First-principles data

1. Y5Au2Si2 (space group Cmce): DFT-r2SCAN volume 24.1 Å³ per atom